Computed values

According to DFT-HSE06, Ti4Nb4Ir (No. 139) (remark: doubtful: it includes the strain energy of another functional's geometry) has a formation energy of -0.23 eV atom⁻¹.
At the r2SCAN+D4 level, a neutral O vacancy in CaCu6O8 (Fm-3m) (30-atom cell) shows an average DOS within approximately ±0.4 eV of the Fermi level of 0.450 states/eV per atom.
At the DFT-HSE06 level, a neutral O vacancy defect (site 2 of 2) in La2PdZnAs2O2 (No. 115) (32-atom supercell) shows an average DOS within approximately ±0.4 eV of the Fermi level of 0.266 states/eV per atom.
According to HISS, a neutral Ge vacancy (site 11 of 15) in Ge15C (P1) (32-atom cell) has an average DOS within approximately ±0.4 eV of the Fermi level of 0.120 states/eV per atom.
According to DFT-r2SCAN, the (110) facet of Ta3W4Mo (No. 123) (thickness t = 6.8 Å) (remark: doubtful) has an average DOS within approximately ±0.2 eV of the Fermi level of 0.871 states/eV per atom.
According to DFT-r2SCAN, Nb14AlB13 (C2) has a unit-cell edge length a of 11.87 angstrom, a lattice parameter b of 8.819 angstrom and a unit-cell edge length c of 7.390 angstrom.
According to rev-vdW-DF2, Au3Ag7Sn (No. 156) has an average DOS within approximately ±0.4 eV of the Fermi level of 0.297 states/eV per atom.
According to DFT-PBEsol, ordered In0.8Ga0.2As (No. 82) has a bulk modulus of 58 GPa.
According to DFT-r2SCAN, a neutral In vacancy defect (next to 4 P) in In5N2P2Sb (No. 119) (30-atom cell, μi = μi(pure element)) has a formation energy of 3.09 eV.
According to DFT-r2SCAN, the (010) facet of TiFeSi (No. 62) (thickness t = 5.8 Å) has a computed Eg of 0.00 eV.
According to DFT-HSE06, a slab cut parallel to the (001) plane of AuBiO2 (film thickness ~12 Å, plane indexed on the ordered lattice) has a computed Eg of 2.28 eV.
At the DFT-HSE06 level, the (110) facet of Mg2Pd2In3 (No. 12) (thickness t = 7.8 Å) shows an average DOS within approximately ±0.2 eV of the Fermi level of 0.327 states/eV per atom.
At the DFT-PBEsol level, BeCdSn2P4 (No. 82) shows an atomic volume of 22.2 Å^3/atom.
According to MACE-MPA-0 (machine-learned potential), MgLaIrSi2 (I-4m2) has an atomic volume of 18.8 Å^3/atom.
At the DFT-HSE06 level, the (110) facet of Co2AlSi (No. 123) (thickness t = 15.2 Å) (remark: doubtful: it includes the strain energy of another functional's geometry) shows a γ_surf of 2.12 J/m2.
At the DFT-HSE06 level, La2AgSi3 (P-6m2) (remark: doubtful: it includes the strain energy of another functional's geometry) shows a formation energy of -0.65 eV atom⁻¹.
According to r2SCAN+rVV10, a neutral Si vacancy defect (site 2 of 2) in ordered Sn0.6Si0.4 (No. 74) (30-atom supercell) has an average DOS within approximately ±0.4 eV of the Fermi level of 0.256 states/eV per atom.
At the DFT-PBEsol level, the (001) facet of CaAg4P2 (No. 136) (thickness t = 10.2 Å) shows an average DOS within approximately ±0.2 eV of the Fermi level of 0.169 states/eV per atom.
At the DFT-r2SCAN level, V2Ti2O7 (No. 12) shows a net spin moment of 0.36 μB per atom.
At the DFT-r2SCAN level, a neutral Si vacancy defect in GdCo2Si2 (No. 139) (40-atom cell, μi = μi(pure element)) (remark: doubtful: it includes the strain energy of another functional's geometry) shows a formation energy of 3.90 eV.
According to r2SCAN+SOC, SrMg6In2 (No. 123) (remark: doubtful: it includes the strain energy of another functional's geometry) has a formation energy of -0.20 eV atom⁻¹.
At the DFT-PBEsol level, In2TeS4 (I4/m) shows a Voigt–Reuss–Hill shear modulus of 14.64 GPa, a Hill Young's modulus EH of 35.44 GPa, an elastic modulus C11 of 46.14 GPa, an elastic modulus C12 of -4.72 GPa and an elastic modulus C13 of 7.53 GPa.
According to DFT-HSE06, a neutral Pd vacancy defect in ZrPd2 (No. 139) (27-atom supercell) has an average DOS within approximately ±0.4 eV of the Fermi level of 0.436 states/eV per atom.
At the DFT-PBEsol level, orthorhombic-II zirconia shows a photon energy at which the absorption coefficient reaches 10 μm⁻¹ of 4.573 eV, a reflectance R at λ = 589 nm of 20.01 %, a refractive index n (λ = 589 nm) of 2.619, an absorption index k at 589 nm of 0.000 and an absorption index k at 193 nm of 1.492. Measurements on ZrO2 (phase not stated) find a refractive index of 2.1 (at 633 nm).
According to HISS, the (11-20) surface of CsRbCd2P2 (P-3m1) (11.0 Å film) has an EA of 2.41 eV.
At the DFT (LDA) level, a neutral Se vacancy defect (next to 1 Sn and 2 Ta) in TaSn2S4Se2 (No. 1) (36-atom cell, μi = μi(pure element)) (remark: doubtful: it includes the strain energy of another functional's geometry) shows a formation energy of 1.51 eV.
At the HISS level, the (100) surface of LaRuFeP2 (I-4m2) (5.9 Å film) (remark: doubtful: it includes the strain energy of another functional's geometry) shows a γ_surf of 1.89 J/m2.
According to PET-OMat-S (machine-learned potential), a neutral As vacancy defect (site 2 of 4) in Ga7P3As4 (No. 160) (42-atom cell, μi = μi(pure element)) has a formation energy of 2.84 eV.
At the MACE-MPA-0+D3(BJ) (machine-learned potential) level, a neutral Zn vacancy defect (site 1 of 2) in a sheet of Zn2In2S5 (36-atom cell, μi = μi(pure element)) (remark: doubtful: the cell, or its vacuum, may be too small for this result) shows a formation energy of 2.00 eV.
According to DFT (LDA), an atomically thin sheet of SbAsTe3 (No. 12) (1-layer-thick film) has an ionization potential (IP) of 4.73 eV.
At the DFT-r2SCAN level, EuRhAl4SiGe (No. 139) (remark: doubtful: it includes the strain energy of another functional's geometry) shows an energy relative to the composition-weighted average of EuRhAl4Si2 and EuRhAl4Ge2 in their P4/mmm forms of 1.381 meV atom⁻¹.
At the HISS level, the (001) surface of ScSbO4 (P21/c) (13.2 Å film) shows an ionization potential (IP) of 8.62 eV.